With SevenNet-l3i5 (machine-learned potential), we obtain for CoCuAl intermetallic in Pm an atomic volume of 12.1 Å^3/atom.